{"formula": "C16H26Co2O4P2", "sg": "P-1", "xc": "r2SCAN+rVV10", "bulk/shear modulus ratio": 2.07, "longitudinal wave velocity [km/s]": 3.28, "shear wave velocity [km/s]": 1.78, "mean sound speed [km/s]": 1.98, "Debye temperature θD [K]": 275, "κL,min [W/m·K]": 0.83}
{"formula": "Pb2SnS3", "sg": "Imm2", "xc": "HSE06", "theoretical energy band gap [eV]": 0.38}